{"compound": "CdGa4P4S", "space_group": "R3m, rhombohedral", "system": "+0.75% (10-10) biaxial strain", "method": "DFT (PBEsol)", "strain energy [meV per atom]": 1.044, "mean biaxial stress (tension positive) [GPa]": 1.213}
{"compound": "α-Ti", "space_group": "P63/mmc", "system": "+4.5% shear strain between [0001] and [11-20]", "method": "MEAM (force field)", "strain energy [meV per atom]": 4.264, "τ [GPa]": 1.723}
{"compound": "La2Au6Al", "space_group": "P-3m1", "system": "+0.8% uniaxial strain along [0001]", "method": "MACE-MPA-0 (machine-learned potential)", "strain energy [meV per atom]": 0.187, "uniaxial stress (tension positive) [GPa]": 0.331}
{"compound": "V2IrNi2Si4", "space_group": "P3m1", "system": "+2% uniaxial strain along [0001], other dimensions held", "method": "SevenNet-l3i5 (machine-learned potential)", "strain energy [meV per atom]": 3.943, "uniaxial stress (tension positive) [GPa]": 4.404}
{"compound": "VCo3", "space_group": "P63/mmc, hexagonal", "system": "-1.5% (0001) biaxial strain", "method": "DFT (PBEsol)", "strain energy [meV per atom]": 9.563, "mean biaxial stress (tension positive) [GPa]": -10.20}
{"compound": "tetragonal WO3", "space_group": "P4/ncc, tetragonal", "system": "under uniaxial strain of +1.5% in the [001] direction", "method": "vdW-DF3-opt1", "strain energy [meV per atom]": 1.359, "uniaxial stress (tension positive) [GPa]": 2.528}
{"compound": "delafossite LaCuO2", "space_group": "R-3m, rhombohedral", "system": "+1.6% (10-10) biaxial strain", "method": "PBEsol+D3(BJ)-ATM", "strain energy [meV per atom]": 5.322, "mean biaxial stress (tension positive) [GPa]": 3.033}
{"compound": "K2SnAs2", "space_group": "Ibam", "system": "+1.6% uniaxial strain along [010]", "method": "CHGNet 0.3.0+D3(BJ) (machine-learned potential)", "strain energy [meV per atom]": 0.317, "uniaxial stress (tension positive) [GPa]": 0.196}
{"compound": "CaSn2Bi2", "space_group": "R-3m, rhombohedral", "system": "-2% (10-10) biaxial strain", "method": "PET-OMAD-S (machine-learned potential)", "strain energy [meV per atom]": 4.522, "mean biaxial stress (tension positive) [GPa]": -1.143}
{"compound": "Ba2PbZr3O9", "space_group": "C2", "system": "+3.6% biaxial strain in the (100) plane, other dimensions held", "method": "DFT (PBEsol)", "strain energy [meV per atom]": 34.61, "mean biaxial stress (tension positive) [GPa]": 9.780}
{"compound": "Ag4Cd2SiGeS8", "space_group": "Pm", "system": "+2% biaxial strain in the (001) plane", "method": "SevenNet-0 (machine-learned potential)", "strain energy [meV per atom]": 3.309, "mean biaxial stress (tension positive) [GPa]": 1.168}
{"compound": "AuSbO2", "space_group": "R-3m", "system": "-1% biaxial strain in the (0001) plane", "method": "MACE-MPA-0 (machine-learned potential)", "strain energy [meV per atom]": 1.005, "mean biaxial stress (tension positive) [GPa]": -0.924}
{"compound": "TaTi", "space_group": "P4/nmm", "system": "+1.5% biaxial strain in the (100) plane", "method": "SevenNet-l3i5 (machine-learned potential)", "strain energy [meV per atom]": 1.714, "mean biaxial stress (tension positive) [GPa]": 1.045}
{"compound": "MgZnGeSiAs4", "space_group": "I-4, tetragonal", "system": "under uniaxial strain of +1.2% in the [110] direction", "method": "MACE-MPA-0 (machine-learned potential)", "strain energy [meV per atom]": 0.682, "uniaxial stress (tension positive) [GPa]": 0.765}
{"compound": "HfSn3O8", "space_group": "Cmmm, orthorhombic", "system": "-0.75% (100) biaxial strain", "method": "MACE-MPA-0+D3(BJ) (machine-learned potential)", "strain energy [meV per atom]": 2.048, "mean biaxial stress (tension positive) [GPa]": -3.587}
{"compound": "SnIn2GeP4", "space_group": "Fmm2, orthorhombic", "system": "+1.5% (001) biaxial strain", "method": "PET-OMAD-S (machine-learned potential)", "strain energy [meV per atom]": 2.633, "mean biaxial stress (tension positive) [GPa]": 1.131}